DFT results

[DFT (r2SCAN)] HfPt6Ag (space group P4/mmm) (remark: −1.09 eV on another face): r2SCAN-calculated adsorption energy E_ads for OH = -0.12 eV
[DFT (r2SCAN)] umangite (Cu3Se2), (001)-oriented surface, slab: large: r2SCAN-calculated adsorption energy E_ads for OH = 0.83 eV, r2SCAN-calculated adsorption energy E_ads for COOH = -0.06 eV, r2SCAN adsorption energy difference (OH minus COOH) = 0.89 eV